Simulation summary

| formula | symmetry | system | method | remark | formation energy [eV/atom] |
|---|---|---|---|---|---|
| Sc6CuGa2 | P-62m, no. 189 | - | MACE-MPA-0 (machine-learned potential) | - | -0.36 |
| ZnAg2SnS4 | I222, no. 23 | - | DFT (r2SCAN) | - | -0.45 |
| Pd4Cu5 | I4/mmm, no. 139 | - | MACE-MPA-0 (machine-learned potential) | - | -0.09 |
| K3TaSeTe3 | Cmc21 | Cm order with 39% unlike pairs | hybrid DFT (HSE06) | - | -0.98 |
| Mn4CuGaC2 | P-6m2, no. 187 | - | BEEF-vdW | - | -0.08 |
| PtSnMoSe6 | P3m1, no. 156 | - | RPA@r2SCAN | - | -0.38 |
| RuNi3Al4 | P4/mmm, no. 123 | - | hybrid DFT (HSE06) | - | -0.78 |
| V5CN4 | R-3m, no. 166 | - | DFT (r2SCAN) | - | -1.07 |
| Pb6Cd2TeSSe6 | I4mm, no. 107 | - | SevenNet-0 (machine-learned potential) | - | -0.51 |
| CaPd4O8 | R-3m | - | MACE-MPA-0 (machine-learned potential) | - | -0.92 |
| PbHgSSe | R-3m, no. 166 | - | PET-MAD-S 1.6 (machine-learned potential) | - | -0.38 |
| Pb2RuTaO6 | P4/mmm, no. 123 | - | DFT (PBEsol) | - | -1.70 |
| Hf2ZrCo9 | R-3m, no. 166 | - | DFT (PBEsol) | - | -0.32 |
| YbSb2O4I | P4/mmm, no. 123 | - | SCAN | doubtful: it includes the strain energy of another functional's geometry | -1.90 |
| MnCr3Co | I4mm, no. 107 | - | DFT (r2SCAN) | doubtful | 0.15 |
| Zr4CN3 | Cmmm, no. 65 | - | DFT (r2SCAN) | - | -1.80 |